{"formula": "an O vacancy holding two H in amorphous InGaZnO4 of low density (5.53 g/cm³)", "case": "mean over sites", "xc": "HISS + transition-state theory with r2SCAN prefactors", "remark": "a learned potential made the glass; not checked against measurements", "common logarithm of the lowest-barrier rate per second for two H on metal sites combining into H2, q = 0, 100 °C": -8.0, "common logarithm of the lowest-barrier rate per second for two H on metal sites combining into H2, q = 0, 250 °C": -1.9, "common logarithm of the lowest-barrier rate per second for two H on metal sites combining into H2, q = 0, 400 °C": 1.5}
{"formula": "V_O in a-In-Ga-Zn-O (In:Ga:Zn = 1:4:1)", "case": "site average", "xc": "DD-PBE0 + transition-state theory with r2SCAN prefactors", "remark": "a learned potential made the glass; not checked against measurements", "order of magnitude (log10) of the per-second rate of the vacancy's lowest-barrier move at 100 °C, charge state +2": 3.8, "order of magnitude (log10) of the per-second rate of the vacancy's lowest-barrier move at 250 °C, charge state +2": 6.5, "order of magnitude (log10) of the per-second rate of the vacancy's lowest-barrier move at 400 °C, charge state +2": 8.0}